First-principles data

Within r2SCAN, LiNi4O8 [Cm] is found to have a highest magnetic moment on any atom of 0.85 μ_B, a net magnetization of 0.00 T and an E(lowest non-FM order) − E(FM) of -2 meV per magnetic atom.